Q: What does r2SCAN meta-GGA give for Ag3Cr2Se6Ti [C2/m]?
A: The first-neighbor distance r(Ag–Se) is 2.48 Å, the first-neighbor distance r(Cr–Se) is 2.53 Å and the first-neighbor distance r(Ti–Se) is 2.58 Å.

Q: What does r2SCAN meta-GGA give for Al4Pt4Sr3 [Cmcm]?
A: The first-neighbor distance r(Pt–Al) is 2.47 Å and the first-neighbor distance r(Sr–Pt) is 3.19 Å.

Task: estimate the r²SCAN+rVV10 result for AuBiCa [P6_3mc].
Answer: first-neighbor distance r(Au–Bi) 2.88 Å and first-neighbor distance r(Ca–Au) 3.08 Å

Task: estimate the r2SCAN meta-GGA result for CaSi8Y3 [P-4m2].
Answer: nearest-neighbour spacing d(Si–Si) 2.28 Å, first-neighbor distance r(Y–Si) 3.02 Å and first-neighbor distance r(Ca–Si) 3.04 Å

Task: estimate the r2SCAN meta-GGA result for BaGaRh [P2_13].
Answer: first-neighbor distance r(Rh–Ga) 2.45 Å and first-neighbor distance r(Ba–Rh) 3.02 Å

Task: estimate the r2SCAN meta-GGA result for Bi2PtTi4 [I4/mcm].
Answer: nearest-neighbour spacing d(Pt–Pt) 2.58 Å, first-neighbor distance r(Ti–Pt) 2.69 Å and first-neighbor distance r(Ti–Bi) 2.89 Å

Q: What does r2SCAN meta-GGA give for Ir4V3W [Cmmm]?
A: The first-neighbor distance r(V–Ir) is 2.61 Å, the first-neighbor distance r(V–W) is 2.68 Å and the first-neighbor distance r(W–Ir) is 2.68 Å.

Task: estimate the r2SCAN meta-GGA result for Sr2Pt3InGa4 [P-4m2].
Answer: first-neighbor distance r(Pt–Ga) 2.52 Å, first-neighbor distance r(In–Ga) 2.69 Å and first-neighbor distance r(Sr–Ga) 3.32 Å

Task: estimate the r²SCAN+rVV10 result for CrSe4Ta4 [Pbam].
Answer: nearest-neighbour spacing d(Cr–Cr) 2.34 Å, first-neighbor distance r(Cr–Ta) 2.62 Å and first-neighbor distance r(Ta–Se) 2.64 Å

Task: estimate the r2SCAN meta-GGA result for Al3Pd2Sc3Si [P-62m].
Answer: first-neighbor distance r(Al–Si) 2.59 Å, first-neighbor distance r(Pd–Al) 2.66 Å and first-neighbor distance r(Sc–Si) 2.81 Å

Task: estimate the r2SCAN meta-GGA result for CaRh3Sb2 [C2/m].
Answer: first-neighbor distance r(Rh–Sb) 2.53 Å and first-neighbor distance r(Ca–Sb) 3.14 Å

Q: What does r2SCAN meta-GGA give for Ga4In3Sr11 [Fm-3m]?
A: The nearest-neighbour spacing d(Ga–Ga) is 2.72 Å, the first-neighbor distance r(Sr–Ga) is 3.35 Å, the first-neighbor distance r(Sr–In) is 3.52 Å and the nearest-neighbour spacing d(Sr–Sr) is 3.97 Å.

Task: estimate the r2SCAN meta-GGA result for HfLiNO [P4/mmm].
Answer: first-neighbor distance r(Hf–O) 2.09 Å and first-neighbor distance r(Li–N) 2.09 Å

Task: estimate the r²SCAN+U result for F8K3Mo [C2/c].
Answer: first-neighbor distance r(Mo–F) 1.99 Å and first-neighbor distance r(K–F) 2.59 Å

Task: estimate the r2SCAN meta-GGA result for Au3Sb [Pmmn].
Answer: nearest-neighbour spacing d(Au–Au) 2.77 Å and first-neighbor distance r(Au–Sb) 2.84 Å

Task: estimate the r²SCAN+rVV10 result for BaAs2Te4 [Fdd2].
Answer: first-neighbor distance r(As–Te) 2.59 Å and first-neighbor distance r(Ba–Te) 3.51 Å

Q: What does r2SCAN meta-GGA give for L12 LaPd3 [Pm-3m]?
A: The first-neighbor distance r(La–Pd) is 2.97 Å.

Task: estimate the r2SCAN meta-GGA result for Au3Cu4Pt [I4/mmm].
Answer: first-neighbor distance r(Cu–Au) 2.65 Å and first-neighbor distance r(Pt–Cu) 2.65 Å

Q: What does r2SCAN meta-GGA give for CoHf2Rh [P4/mmm]?
A: The first-neighbor distance r(Hf–Co) is 2.79 Å and the first-neighbor distance r(Hf–Rh) is 2.79 Å.

Task: estimate the r²SCAN+rVV10 result for Cl6In2TlTm [R-3].
Answer: first-neighbor distance r(Tm–Cl) 2.58 Å, first-neighbor distance r(In–Cl) 3.11 Å and first-neighbor distance r(Tl–Cl) 3.15 Å

Task: estimate the r²SCAN+rVV10 result for Br9CaCs3Mg2 [P-3m1].
Answer: first-neighbor distance r(Mg–Br) 2.65 Å, first-neighbor distance r(Ca–Br) 2.83 Å and first-neighbor distance r(Cs–Br) 3.83 Å

Task: estimate the r2SCAN meta-GGA result for InNb6Se5Te3 [P-6].
Answer: first-neighbor distance r(Nb–Se) 2.58 Å, first-neighbor distance r(Nb–Te) 2.76 Å and first-neighbor distance r(In–Se) 3.40 Å

Task: estimate the r2SCAN meta-GGA result for Ir12Mn3Rh [P4/mmm].
Answer: first-neighbor distance r(Mn–Ir) 2.70 Å and first-neighbor distance r(Rh–Ir) 2.70 Å

Q: What does r2SCAN meta-GGA give for BaCuP [I4_1md]?
A: The first-neighbor distance r(Cu–P) is 2.42 Å and the first-neighbor distance r(Ba–Cu) is 3.25 Å.

Q: What does r2SCAN meta-GGA give for Y3Ir2Si2 [Pbcm]?
A: The first-neighbor distance r(Ir–Si) is 2.43 Å, the first-neighbor distance r(Y–Ir) is 2.87 Å and the first-neighbor distance r(Y–Si) is 2.93 Å.

Task: estimate the r2SCAN meta-GGA result for BSnTi3 [Pm-3m].
Answer: first-neighbor distance r(Ti–B) 2.15 Å and first-neighbor distance r(Ti–Sn) 3.04 Å

Task: estimate the r²SCAN+rVV10 result for Au3KSSe [P3m1].
Answer: first-neighbor distance r(Au–S) 2.35 Å, first-neighbor distance r(Au–Se) 2.47 Å and first-neighbor distance r(K–Se) 3.54 Å

Q: What does r2SCAN meta-GGA give for Ga2NbPd9 [P4/mmm]?
A: The first-neighbor distance r(Pd–Ga) is 2.69 Å, the first-neighbor distance r(Nb–Pd) is 2.75 Å and the nearest-neighbour spacing d(Pd–Pd) is 2.75 Å.

Task: estimate the r2SCAN meta-GGA result for CClN3Sm2 [Cmmm].
Answer: first-neighbor distance r(C–N) 1.22 Å, first-neighbor distance r(Sm–N) 2.26 Å and first-neighbor distance r(Sm–Cl) 3.18 Å

Task: estimate the r2SCAN meta-GGA result for AlGaPt2Ti2 [P-6m2].
Answer: first-neighbor distance r(Pt–Al) 2.53 Å, first-neighbor distance r(Pt–Ga) 2.53 Å and nearest-neighbour spacing d(Ti–Ti) 2.69 Å

Q: What does r2SCAN meta-GGA give for Ba3Ga2Zn3 [Cmcm]?
A: The first-neighbor distance r(Zn–Ga) is 2.59 Å and the first-neighbor distance r(Ba–Zn) is 3.36 Å.

Q: What does r²SCAN+U+rVV10 give for CrI2 [Cmc21]?
A: The first-neighbor distance r(Cr–I) is 2.76 Å.